DFT results

We ran r²SCAN on tetragonal Ti6Sn2O (titanium tin oxide) (I4/mmm, #139) and found that its theoretical density is 6.16 g cm⁻³, its energy above the convex hull of competing phases is 63 meV/atom, its E_coh per atom is 5.04 eV atom⁻¹ and its N(E_F) is 0.70 per eV per atom.

When hexagonal Zn4TiO5 (zinc titanium oxide) (P63/mmc, #194) is calculated with r2SCAN+U, the theoretical density is 5.34 g cm⁻³, the energy above the convex hull of competing phases is 207 meV/atom and the N(E_F) is 0.14 per eV per atom.

We ran r²SCAN on Ca3YAlSb4 (P1) (no spin) and found that its theoretical density is 4.38 g cm⁻³ and its E_coh per atom is 3.75 eV atom⁻¹.

We ran r²SCAN on NbVSb4 (Cm) and found that its theoretical density is 7.96 g cm⁻³, its energy above the convex hull of competing phases is 51 meV/atom, its E_coh per atom is 3.75 eV atom⁻¹ and its N(E_F) is 0.16 per eV per atom.

When C14 Ti2Ni3Si is calculated with r²SCAN, the theoretical density is 6.71 g cm⁻³, the energy above the convex hull of competing phases is 19 meV/atom, the E_coh per atom is 5.30 eV atom⁻¹ and the N(E_F) is 0.86 per eV per atom.

We ran r2SCAN+rVV10 on In2SbTe5 (P1) and found that its theoretical density is 5.80 g cm⁻³, its energy above the convex hull of competing phases is 28 meV/atom, its E_coh per atom is 2.85 eV atom⁻¹ and its N(E_F) is 0.05 per eV per atom.

When monoclinic In3Ga2Sb5 (indium gallium antimonide) (C2, #5) is calculated with r2SCAN+rVV10, the theoretical density is 5.67 g cm⁻³, the energy above the convex hull of competing phases is 7 meV/atom and the E_coh per atom is 2.99 eV atom⁻¹.

We ran r²SCAN on orthorhombic V3BC2 (Pmma, #51) and found that its theoretical density is 5.67 g cm⁻³, its energy above the convex hull of competing phases is 38 meV/atom, its E_coh per atom is 6.56 eV atom⁻¹ and its N(E_F) is 0.47 per eV per atom.

When NaCa5Ni4O12 (C2) is calculated with r2SCAN+U, the theoretical density is 4.40 g cm⁻³.

When cubic TaTcSb (tantalum technetium antimonide) (F-43m, #216) is calculated with r²SCAN, the theoretical density is 11.08 g cm⁻³, the E_coh per atom is 5.64 eV atom⁻¹ and the N(E_F) is 1.325 per eV per atom.

When monoclinic Mg3Rh2Sb4 (magnesium rhodium antimonide) (Cc, #9) is calculated with r2SCAN+rVV10, the theoretical density is 6.30 g cm⁻³, the energy above the convex hull of competing phases is 159 meV/atom, the E_coh per atom is 3.52 eV atom⁻¹ and the N(E_F) is 0.32 per eV per atom.

When LiLaCdTeO6 (R3) is calculated with r2SCAN+rVV10, the theoretical density is 6.70 g cm⁻³, the energy above the convex hull of competing phases is 29 meV/atom and the E_coh per atom is 4.82 eV atom⁻¹.

We ran r2SCAN+rVV10 on CuSn2O3 (P21/c) and found that its theoretical density is 7.08 g cm⁻³, its energy above the convex hull of competing phases is 70 meV/atom, its E_coh per atom is 4.67 eV atom⁻¹ and its N(E_F) is 0.08 per eV per atom.

When hexagonal V2Au3P3 (vanadium gold phosphide) (P-62m, #189) is calculated with r2SCAN+rVV10, the theoretical density is 10.43 g cm⁻³, the energy above the convex hull of competing phases is 357 meV/atom, the E_coh per atom is 4.13 eV atom⁻¹ and the N(E_F) is 0.46 per eV per atom.

When GaHfN (I4/mmm) is calculated with r²SCAN, the theoretical density is 8.59 g cm⁻³, the energy above the convex hull of competing phases is 256 meV/atom, the E_coh per atom is 5.69 eV atom⁻¹ and the N(E_F) is 0.36 per eV per atom.

We ran r²SCAN on Rb8Ag2WS8 (C2) and found that its theoretical density is 3.24 g cm⁻³, its energy above the convex hull of competing phases is 41 meV/atom and its E_coh per atom is 3.33 eV atom⁻¹.

We ran r²SCAN on Co3Ga (P4/mmm) and found that its theoretical density is 8.89 g cm⁻³, its energy above the convex hull of competing phases is 43 meV/atom, its E_coh per atom is 4.32 eV atom⁻¹ and its N(E_F) is 0.72 per eV per atom.

When HfTaN3 (Ibca) is calculated with r²SCAN, the theoretical density is 11.00 g cm⁻³, the energy above the convex hull of competing phases is -24 meV/atom and the E_coh per atom is 7.31 eV atom⁻¹.

Experimentally, GdScO3 (Pnma) has a density of 6.638 g/cm³ (perovskite, from unit-cell volume). When GdScO3 (Pnma) is calculated with r²SCAN, the theoretical density is 6.64 g cm⁻³ and the E_coh per atom is 7.11 eV atom⁻¹.

When orthorhombic YCoHfN3 (yttrium cobalt hafnium nitride) (Pmmn, #59) is calculated with r²SCAN, the theoretical density is 8.86 g cm⁻³, the E_coh per atom is 6.14 eV atom⁻¹ and the N(E_F) is 0.289 per eV per atom.

Experiment gives MnF2 (P42/mnm) a density of 3.98 g/cm³ (single crystal). We ran r2SCAN+U on hexagonal MnF2 (manganese fluoride) (P63mc, #186) and found that its theoretical density is 4.11 g cm⁻³.

When monoclinic Be2AlGe2N5 (P21, #4) is calculated with r²SCAN, the theoretical density is 4.57 g cm⁻³, the energy above the convex hull of competing phases is 21 meV/atom and the E_coh per atom is 5.21 eV atom⁻¹.

We ran r²SCAN on tetragonal TaW2Ge (tantalum tungsten germanide) (P4/nmm, #129) and found that its theoretical density is 16.06 g cm⁻³, its energy above the convex hull of competing phases is 160 meV/atom, its E_coh per atom is 6.95 eV atom⁻¹ and its N(E_F) is 0.36 per eV per atom.

When tetragonal ZnTa2N4 (zinc tantalum nitride) (P41212, #92) is calculated with r²SCAN, the theoretical density is 9.62 g cm⁻³ and the E_coh per atom is 6.21 eV atom⁻¹.

We ran r²SCAN on orthorhombic PdHf2O6 (palladium hafnium oxide) (Pnma, #62) and found that its theoretical density is 9.23 g cm⁻³, its energy above the convex hull of competing phases is 30 meV/atom and its E_coh per atom is 6.42 eV atom⁻¹.

When orthorhombic Pt2Au2IrO5 (platinum gold iridium oxide) (Pmn21, #31) is calculated with r²SCAN, the theoretical density is 14.01 g cm⁻³, the energy above the convex hull of competing phases is 106 meV/atom, the E_coh per atom is 4.43 eV atom⁻¹ and the N(E_F) is 0.26 per eV per atom.

When tetragonal Cu6InP3 (copper indium phosphide) (P4/mmm, #123) is calculated with r2SCAN+rVV10, the theoretical density is 6.36 g cm⁻³, the energy above the convex hull of competing phases is 238 meV/atom, the E_coh per atom is 3.71 eV atom⁻¹ and the N(E_F) is 0.36 per eV per atom.

We ran r²SCAN on Nb6Si5 (Ibam) (no spin) and found that its theoretical density is 6.71 g cm⁻³, its E_coh per atom is 6.26 eV atom⁻¹ and its N(E_F) is 0.506 per eV per atom.

When orthorhombic GdNbSiN4 (Fddd, #70) is calculated with r²SCAN, the theoretical density is 6.01 g cm⁻³, the energy above the convex hull of competing phases is 183 meV/atom and the E_coh per atom is 6.15 eV atom⁻¹.

We ran r²SCAN on monoclinic BaPdSc2O6 (barium palladium scandium oxide) (P21/c, #14) and found that its theoretical density is 5.21 g cm⁻³, its energy above the convex hull of competing phases is 79 meV/atom and its E_coh per atom is 5.81 eV atom⁻¹.

When orthorhombic Ba3Cu2O5 (barium copper oxide) (Immm, #71) is calculated with r²SCAN, the theoretical density is 6.33 g cm⁻³, the energy above the convex hull of competing phases is 26 meV/atom and the E_coh per atom is 4.84 eV atom⁻¹.

We ran r²SCAN on monoclinic La2ScN3 (lanthanum scandium nitride) (Cm, #8) and found that its theoretical density is 6.19 g cm⁻³, its energy above the convex hull of competing phases is 70 meV/atom and its E_coh per atom is 6.05 eV atom⁻¹.